{"formula": "chalcopyrite ZnSiAs2", "sg": "I-42d", "case": "interstitial Si", "xc": "r2SCAN with HSE06 band edges", "transition level below conduction band (-1/-2) [eV]": 0.08}
{"formula": "InAlS3", "sg": "Cmc21", "xc": "r2SCAN", "remark": "signs depend on the cell's orientation", "second-harmonic coefficient (d32) [pm/V]": 4.85, "second-harmonic coefficient (d31) [pm/V]": 3.43, "second-harmonic coefficient (d33) [pm/V]": 2.69}
{"formula": "Sr6RuIr2O12", "sg": "C2/m", "case": "recoil-free γ-ray resonance absorption by iridium-193", "xc": "r2SCAN", "quadrupole splitting (Ir) [mm/s]": -2.37, "field gradient Vzz (Ir) [×10²¹ V/m²]": -15.4, "field gradient's asymmetry (Ir)": 0.04}
{"formula": "CrAsF", "sg": "C2/m", "xc": "r2SCAN+rVV10", "magnetic moment [μB per atom]": 0.00}
{"formula": "V3WSe8", "sg": "Cm", "xc": "r2SCAN+rVV10", "rms displacement along one axis at 0 K (V) [Å]": 0.041, "rms displacement along one axis at 0 K (W) [Å]": 0.030, "rms displacement along one axis at 0 K (Se) [Å]": 0.039}
{"formula": "SrLa2Au6", "sg": "P6/mmm", "xc": "r2SCAN", "quadrupole coupling size (La) [MHz]": 5.28, "highest NQR line (La) [MHz]": 1.13, "field gradient Vzz (Au) [×10²¹ V/m²]": 32.6, "field gradient's asymmetry (Au)": 0.38, "quadrupole coupling size (Au) [MHz]": 431, "highest NQR line (Au) [MHz]": 220}
{"formula": "Ga5P3Se3", "sg": "Pmm2", "case": "Mn on the Ga site (Mn_Ga), 2g (0, 0.34, 0.01), in the defect's most favourable growth limit", "xc": "r2SCAN with HSE06 band edges", "formation energy with Fermi level in mid gap [eV]": 0.43}
{"formula": "CaMg14Bi", "sg": "Amm2", "xc": "r2SCAN", "mean Bader charge (Mg) [e]": 0.08}
{"formula": "Ag2VO2(AsO4)", "sg": "P-1", "case": "F on the O site (F_O), Wyckoff position 2i (0.17, 1.0, 0.26), at the chemical potential limit that most favours the defect", "xc": "r2SCAN with HSE06 band edges", "formation energy with Fermi level in mid gap [eV]": 0.74}
{"formula": "VMoNiIr", "sg": "Pmmm", "case": "recoil-free γ-ray resonance absorption by iridium-193", "xc": "r2SCAN", "quadrupole splitting (Ir) [mm/s]": 1.18, "field gradient Vzz (Ir) [×10²¹ V/m²]": 6.61, "field gradient's asymmetry (Ir)": 1}
{"formula": "Ag2NpBr6", "sg": "P-31m", "xc": "r2SCAN+rVV10", "volume [Å³ per atom]": 29.4}
{"formula": "Zn3V2TeO10", "sg": "P21/c", "xc": "r2SCAN", "hole Frohlich coupling": 4.98, "hole polaron binding [meV]": 272}
{"formula": "Sn2P2S6", "sg": "P21/c", "xc": "r2SCAN", "hole polaron mass [m_e]": 2.3}
{"formula": "corundum-type Mg4Ta2O9", "case": "Li on the Mg site (Li_Mg), Wyckoff position 4d (1/3, 2/3, 0.31), most favorable growth conditions for the defect", "xc": "r2SCAN with HSE06 band edges", "formation energy with Fermi level in mid gap [eV]": 0.11}
{"formula": "amorphous Sb17As11Se61S11", "xc": "r2SCAN with HSE06's shift", "calculated Tauc gap [eV]": 1.590, "refractive index at 1550 nm": 2.807}
{"formula": "GeTeSe", "sg": "P1", "xc": "r2SCAN+rVV10", "rms displacement at 298 K (Se, a) [Å]": 0.155, "rms displacement at 298 K (Se, b) [Å]": 0.130, "rms displacement at 298 K (Se, c) [Å]": 0.154}